{"formula": "cubic ZnTe", "case": "copper replacing zinc (Cu(Zn))", "xc": "r²SCAN+rVV10", "QTAIM charge of the Cu atom with the defect in the 0 charge state [e]": 0.25, "QTAIM charge of the Cu atom with the defect in the -1 charge state [e]": 0.20}
{"formula": "CuI (110) surface", "case": "top Cu atom (originally bonded to 3 I), 1.52 nm² cell", "xc": "r²SCAN+rVV10", "q_Bader(Cu) [e]": 0.36, "shortest bond length between the Cu atom and the surface [angstrom]": 2.52}
{"formula": "wurtzite CdS", "sg": "P63mc", "case": "copper replacing cadmium (Cu(Cd))", "xc": "r²SCAN+rVV10", "QTAIM charge of the Cu atom with the defect in the -1 charge state [e]": 0.54}
{"formula": "3R-MoS2", "sg": "R3m", "case": "copper interstitial (Cu(i))", "xc": "r²SCAN+rVV10", "QTAIM charge of the Cu atom with the defect in the +1 charge state [e]": 0.59}
{"formula": "zinc-blende GeSi", "sg": "F-43m", "case": "Cu on Ge's site", "xc": "r²SCAN", "QTAIM charge of the Cu atom with the defect in the -1 charge state [e]": -0.43}
{"formula": "Al2MgO4 spinel", "case": "copper replacing magnesium (Cu(Mg))", "xc": "r²SCAN", "QTAIM charge of the Cu atom with the defect in the +2 charge state [e]": 1.43, "QTAIM charge of the Cu atom with the defect in the +1 charge state [e]": 1.39, "QTAIM charge of the Cu atom with the defect in the 0 charge state [e]": 1.21, "QTAIM charge of the Cu atom with the defect in the -1 charge state [e]": 0.67}
{"formula": "α-GeSe", "case": "copper replacing germanium (Cu(Ge))", "xc": "r²SCAN+rVV10", "QTAIM charge of the Cu atom with the defect in the -1 charge state [e]": 0.37}
{"formula": "tetragonal BaTiO3", "sg": "P4mm", "case": "Cu on Ti's site", "xc": "r²SCAN", "remark": "the perfect host is probably unstable at 0 K", "QTAIM charge of the Cu atom with the defect in the -1 charge state [e]": 1.42, "QTAIM charge of the Cu atom with the defect in the -2 charge state [e]": 1.23, "QTAIM charge of the Cu atom with the defect in the -3 charge state [e]": 0.87}
{"formula": "rhombohedral YOF", "case": "copper interstitial (Cu(i))", "xc": "r²SCAN", "QTAIM charge of the Cu atom with the defect in the +3 charge state [e]": 1.14, "QTAIM charge of the Cu atom with the defect in the +2 charge state [e]": 1.16, "QTAIM charge of the Cu atom with the defect in the +1 charge state [e]": 0.68, "QTAIM charge of the Cu atom with the defect in the -1 charge state [e]": -0.27}
{"formula": "bare Cu2O(111) surface", "case": "top Cu atom (originally bonded to 1 O) carrying 1 tfac (the surface has 1 H on its O atoms; tfac = trifluoroacetylacetonate), 1.24 nm² cell", "xc": "r²SCAN+rVV10", "q_Bader(Cu) [e]": 0.69, "total Bader charge of the ligands [e]": -0.79, "outward relaxation of the Cu atom [angstrom]": 0.54, "shortest bond length between the Cu atom and the surface [angstrom]": 1.90, "number of remaining Cu–surface bonds": 1}
{"formula": "alpha-AlF3", "sg": "R-3c", "case": "copper replacing aluminum (Cu(Al))", "xc": "r²SCAN", "QTAIM charge of the Cu atom with the defect in the 0 charge state [e]": 1.85, "QTAIM charge of the Cu atom with the defect in the -1 charge state [e]": 1.50, "QTAIM charge of the Cu atom with the defect in the -2 charge state [e]": 0.85}
{"formula": "bixbyite Y2O3", "case": "copper replacing yttrium (Cu(Y)), on the 8a site with 6 O neighbours at a mean 2.28 Å", "xc": "r²SCAN", "QTAIM charge of the Cu atom with the defect in the +2 charge state [e]": 1.50, "QTAIM charge of the Cu atom with the defect in the +1 charge state [e]": 1.43, "QTAIM charge of the Cu atom with the defect in the 0 charge state [e]": 1.39, "QTAIM charge of the Cu atom with the defect in the -1 charge state [e]": 1.19, "QTAIM charge of the Cu atom with the defect in the -2 charge state [e]": 0.59}
{"formula": "wurtzite BeO", "sg": "P63mc", "case": "copper replacing beryllium (Cu(Be))", "xc": "r²SCAN", "QTAIM charge of the Cu atom with the defect in the +1 charge state [e]": 1.38, "QTAIM charge of the Cu atom with the defect in the 0 charge state [e]": 1.17, "QTAIM charge of the Cu atom with the defect in the -1 charge state [e]": 0.66, "QTAIM charge of the Cu atom with the defect in the -3 charge state [e]": -0.68}
{"formula": "YAl3N4", "sg": "Cm", "case": "Cu on Al's site, an ordered alloy, on the 2a site with 4 N neighbours at a mean 1.96 Å", "xc": "r²SCAN", "remark": "this charge state isn't settled", "QTAIM charge of the Cu atom with the defect in the 0 charge state [e]": 0.84}
{"formula": "CuCl2 (001) surface", "case": "top Cu atom (originally bonded to 4 Cl) carrying 1 dmae (the surface has 1 Cl fewer; dmae = 2-dimethylaminoethoxide), 1.67 nm² cell", "xc": "r²SCAN+rVV10", "remark": "a lower magnetic state may exist", "q_Bader(Cu) [e]": 1.05, "total Bader charge of the ligands [e]": -0.31, "outward relaxation of the Cu atom [angstrom]": 1.40, "shortest bond length between the Cu atom and the surface [angstrom]": 2.32, "number of remaining Cu–surface bonds": 3}
{"formula": "cubic Sc2O3", "sg": "Ia-3", "case": "Cu on Sc's site, on the 8a site with 6 O neighbours at a mean 2.12 Å", "xc": "r²SCAN", "QTAIM charge of the Cu atom with the defect in the +2 charge state [e]": 1.54, "QTAIM charge of the Cu atom with the defect in the +1 charge state [e]": 1.49, "QTAIM charge of the Cu atom with the defect in the 0 charge state [e]": 1.45, "QTAIM charge of the Cu atom with the defect in the -1 charge state [e]": 1.22, "QTAIM charge of the Cu atom with the defect in the -2 charge state [e]": 0.71}